DFT results

compound & symmetry & case & functional & remark & result \\
\hline
CdCs₂GeTe₄ (1 0 0) surface & I-42m & 4.5 Å film & HSE06 hybrid DFT & - & calculated minimum direct band gap 2.229 eV \\
C₅OTi₆ & C2/m & neutral carbon vacancy (site 3 of 3), 36-atom cell, from the pure elements & DFT (PBEsol) & - & formation energy 0.91 eV \\
CMoN₄Nb₄ & P3m1 & neutral niobium vacancy (site 1 of 4), 40-atom cell & DFT (PBEsol) & - & density of electronic states g(E) within roughly 0.4 eV on either side of the Fermi level 0.211 states/eV per atom \\
Al5PAs2Sb2 & R3m & neutral Al vacancy (site 4 of 5), 70-atom cell & HSE06 hybrid DFT & doubtful & net spin magnetisation per cell 1 μ_B \\
Pd₄ScSn₂Y & R-3m & - & r2SCAN+SOC & doubtful: it includes the strain energy of another functional's geometry & ΔH_f -0.90 eV/atom \\
Mg2SeTe & P4/mmm & (110) surface, 11.4 Å film & DFT-LDA & - & ionization potential 5.43 eV \\
Ag₂Bi₂O₂SSe & P4mm & tellurium on the sulfur site, 1 in 4 & EV93 & - & calculated maximum bandgap in the neighbourhood of the Fermi energy 0.872 eV; calculated highest occupied to lowest unoccupied eigenvalue gap 0.872 eV \\
Cd₅HgS₂Se₄ & P3 & silver on the cadmium site (next to 1 S and 3 Se), 1 in 15 & r2SCAN meta-GGA & - & calculated maximum bandgap in the neighbourhood of the Fermi energy 0.729 eV; calculated highest occupied to lowest unoccupied eigenvalue gap 0.000 eV \\
CKNSe & Pbcm & - & PET-OMAD-S (machine-learned potential) & - & ΔH_f -0.29 eV/atom \\
RuScTa₂ (0 1 0) surface & Immm & 4.5 Å film & r2SCAN meta-GGA & - & E_vac − E_F 4.09 eV \\
FeHf₂Mn₃ & R-3m & nickel on the manganese site, 1 in 12 & MACE-MPA-0 (machine-learned potential) & - & substitution energy E_sub -0.15 eV \\
AuInPd₂Sc₄ (11-20) surface & R-3m & 11.8 Å film & r2SCAN+SOC & - & density of electronic states g(E) within roughly 0.2 eV on either side of the Fermi level 0.672 states/eV per atom \\
BeO & P42/mnm & Fe substituting for Be, 1 in 16 & r2SCAN meta-GGA & - & a-axis lattice constant 4.671 Å; c-axis lattice parameter 2.736 Å; ⟨d⟩ from the doped site to its 4 NNs 1.931 Å; atomic volume change ΔΩ/Ω_0 4.474 % \\
BiO₆Pb₂Sc & P2₁/c & - & N12 & - & hole conductivity effective mass (directional harmonic mean) 2.588 m_e \\
MgCdZn4S6 & Cm & - & MACE-MPA-0 (machine-learned potential) & - & shear sound speed (polycrystalline) 2.646 km/s; Debye temperature from elastic constants 316.7 K \\
Au₂PdSn₂ & C2/c & - & DFT (PBEsol) & - & bulk modulus K 115 GPa \\
Sb₂SeTe₂ & - & neutral antisite tellurium on the selenium sublattice in a sheet, 20-atom cell & HISS & - & calculated maximum bandgap in the neighbourhood of the Fermi energy 1.103 eV; calculated highest occupied to lowest unoccupied eigenvalue gap 1.103 eV \\
MgHfNi2Bi2 & I-42d & (110) surface, 4.4 Å film & MS1 & - & ionization potential 3.93 eV \\
Rb₂Se₅Si₂ & C2/c & neutral selenium vacancy (site 3 of 6), 36-atom cell, from the pure elements & MACE-MPA-0 (machine-learned potential) & - & formation energy 1.32 eV \\
BiK₂Na (10-10) surface & P6₃/mmc & 4.9 Å film & HISS & - & CBM depth below vacuum 1.49 eV \\
ScIn6GaN8 & Pm & neutral N interstitial, 32-atom cell & r2SCAN+D3(BJ) & - & net spin magnetisation per cell 1 μ_B; maximum site-projected spin moment 0.305 μ_B \\
Sr2NbN3 & C2/c & - & DFT-LDA & doubtful: it includes the strain energy of another functional's geometry & ΔH_f -1.32 eV/atom \\
ordered Hf₀.₇₅Zr₀.₂₅Se₂ & P1 & - & r2SCAN meta-GGA & - & volume 22.9 A^3/atom \\
Co₂Ge₂Y (1 0 0) surface & P4/nmm & 4.0 Å film & r2SCAN meta-GGA & - & E_surf 1.55 J m⁻² \\
VSnSe4 & P2/m & - & r2SCAN+D3(BJ) & - & volume 23.3 A^3/atom \\
chalcopyrite AlCuSe₂ & I-42d & scandium on the copper site, 1 in 8 & r2SCAN+rVV10 & doubtful: it includes the strain energy of another functional's geometry & substitution energy E_sub 0.45 eV \\
double perovskite InNbO₆Sr₂ & P2₁/c & zirconium on the niobium site, 1 in 4 & HSE06 hybrid DFT & doubtful: it includes the strain energy of another functional's geometry & substitution energy E_sub 1.73 eV \\
AlAu₃Sr₂ & Pmm2 & - & PET-OMAD-S (machine-learned potential) & - & G_VRH 19.69 GPa; Hill Young's modulus E_H 52.53 GPa; Poisson's ratio (Voigt–Reuss–Hill average) 0.334; longitudinal wave velocity of the polycrystalline aggregate 2.980 km/s; shear sound speed (polycrystalline) 1.488 km/s; Debye temperature from elastic constants 170.7 K \\
ZrTiIr2Co2Zn2 & P-4m2 & neutral Ir vacancy, 32-atom cell, from the pure elements & SevenNet-0 (machine-learned potential) & - & formation energy 1.56 eV \\
chalcopyrite P₂SnZn & - & silicon on the tin site, 1 in 8 & r2SCAN meta-GGA & - & substitution energy E_sub -0.29 eV \\
Ga₂Ni₁₂TaW & I4/mmm & - & DFT (PBEsol) & - & volume 11.3 A^3/atom \\
Ta2Nb2MoP5 & P-6m2 & Hf substituting for Ta, 1 in 6 & DFT (PBEsol) & - & substitution energy E_sub -0.38 eV \\